DFT results

Crystal, Symmetry, System, Method, Remark, Result
Ni3Cu3Al2, P3m1, -, r²SCAN, -, density of states N(E) averaged over approximately EF ± 0.4 eV 0.923 states/eV per atom; maximum spin magnetic moment on a single atom 0.000 μB
tetragonal Ca₄InSb, "P4/mmm, tetragonal", "(101)-oriented surface, 8.6-Å-thick slab", r2SCAN+SOC, -, ionization energy 2.45 eV
tetragonal Ag₂GaAlO₄, "I-4, tetragonal", "neutral Ag vacancy (site 2 of 2), 32-atom supercell, elemental reference states", GGA-PBEsol, doubtful, defect formation enthalpy ΔHf 0.72 eV
Mo4GaTe4S4, I-4m2, -, GGA-PBEsol, -, lattice parameter a 7.439 angstrom; c 10.52 angstrom